r²SCAN gives a Zn atom (neighbours O at 1.91, 1.98, 2.01 and 2.09 Å; nearest metal Zn at 3.11 Å; 2.3 Å from the defect) at an O vacancy (charge +2; the missing O was bonded to 2 In and 1 Zn; nearest metals In at 2.0 Å, In at 2.1 Å, Zn at 2.3 Å, Ga at 3.1 Å and Zn at 3.2 Å) in underdense amorphous InGaZnO4 of density 5.24 g/cm³ (remark: not checked against measurements; a learned potential made the glass; includes a lasting rearrangement of the glass; without the cell's charged background, about 0.2 eV higher per unit of positive charge; with the core hole its sign may differ) a ΔE_B(Zn 1s, initial state) with respect to the pristine-film Zn average of 0.07 eV and an initial-state chemical shift of the Zn 1s XPS binding energy from the same atom's defect-free value of 0.52 eV.